Computed values

ordered Cd0.5Zn0.5Te [P-4m2, tetragonal] | PET-MAD-S 1.6 (machine-learned potential) | lowest zone-center optical phonon frequency (negative if imaginary) 48.52 cm⁻¹